DFT results

GGA-PBEsol run on Tl2AlGaSe4 in I-42m (remark: doubtful: the cell and its end members may not have kept one structure) finished: excess enthalpy over a mechanical mixture of I4/mcm TlGaSe2 and I4/mcm TlAlSe2 = 1.381 meV atom⁻¹